Simulation summary

compound & space group & case & functional & remark & migration barrier (in all three dimensions) [eV] & top of the highest hop in which the guest moves (above the lowest guest-vacancy pair) [eV] \\
\hline
NiSi2 & Fm-3m & Cr migration by the vacancy mechanism, on Ni's site, paired with a vacancy of Ni & r²SCAN & not checked against measurements; activation energies built on it missed their lab check & 3.46 & 3.46 \\
platinum dialuminide (PtAl$_{2}$) & Fm-3m & zirconium diffusion via vacancies, Al-site substitutional–vacancy pair, vacancy also on the Al site & RPBE on r²SCAN geometries & not checked against measurements; activation energies built on it missed their lab check & 0.91 & 0.60 \\